{"compound": "Sn4InAu2", "space_group": "No. 166", "method": "MS-PBEl", "remark": "doubtful", "density of states N(E) averaged over approximately E_F ± 0.2 eV [states/eV per atom]": 0.413}
{"compound": "Y2AuPd3", "space_group": "P4mm", "system": "+1% uniaxial strain along [100]", "method": "HISS", "remark": "doubtful", "density of states N(E) averaged over approximately E_F ± 0.2 eV [states/eV per atom]": 0.300}
{"compound": "GaIn2S", "space_group": "No. 63", "system": "-3% (010) biaxial strain, out-of-plane dimension fixed", "method": "r2SCAN meta-GGA", "density of states N(E) averaged over approximately E_F ± 0.2 eV [states/eV per atom]": 0.314, "mean in-plane stress (negative in compression) [GPa]": -4.130}
{"compound": "GaBiS4", "space_group": "Cmmm", "method": "LDA (VWN)", "density of states N(E) averaged over approximately E_F ± 0.2 eV [states/eV per atom]": 0.714}
{"compound": "AgMg3Nb6", "space_group": "No. 38", "method": "r2SCAN+SOC", "density of states N(E) averaged over approximately E_F ± 0.2 eV [states/eV per atom]": 0.718}
{"compound": "RuTa2", "space_group": "No. 164", "method": "DFT-LDA", "density of states N(E) averaged over approximately E_F ± 0.2 eV [states/eV per atom]": 0.421}
{"compound": "La4Ag2CdGa", "space_group": "R-3m", "method": "r2SCAN meta-GGA", "density of states N(E) averaged over approximately E_F ± 0.2 eV [states/eV per atom]": 1.112}
{"compound": "IrRbSbO6", "space_group": "No. 149", "system": "sheared by +5.4% between the [11-20] and [0001] axes", "method": "N12", "density of states N(E) averaged over approximately E_F ± 0.2 eV [states/eV per atom]": 0.435, "spin polarization near E_F [%]": 48.45, "largest atomic spin magnetic moment [μ_B]": 1.252, "strain-induced change in total energy [meV/atom]": 1.639, "τ_shear [GPa]": 0.540}